MoO$_{2}$Cl$_{2}$ on Si-terminated tetragonal MoSi$_{2}$(112) with 5.6 preadsorbed I atoms per nm², 1.24 nm² cell by rev-vdW-DF2 (remark: the surface itself rearranges; the layer rearranges into a higher form than its reference, and a lower one may exist; the search may have missed a lower arrangement of the layer) => shortest adsorbate-to-substrate Mo–Si bond distance 2.54 Å, shortest Mo_ads–Mo_surf distance 3.17 Å, shortest adsorbate-to-substrate Cl–Si bond distance 2.18 Å, shortest adsorbate-to-substrate O–Si bond distance 1.72 Å, shortest adsorbate-to-substrate O–Mo bond distance 2.09 Å, r$_{max}$(Mo–Cl), adsorbate-internal bonds 2.61 Å
MoOCl adsorbed on Si-terminated Mo3Si(110) precovered with 11.8 O per nm², 1.35 nm² cell by rev-vdW-DF2 (remark: the surface itself rearranges; the layer rearranges into a higher form than its reference, and a lower one may exist; the layer has a lower arrangement that the search missed) => shortest adsorbate-to-substrate Mo–Si bond distance 2.37 Å, shortest Mo_ads–Mo_surf distance 2.90 Å, shortest adsorbate-to-substrate O–Si bond distance 1.66 Å, Mo–Cl bond length in the adsorbate 2.25 Å, Mo–O bond length in the adsorbate 1.91 Å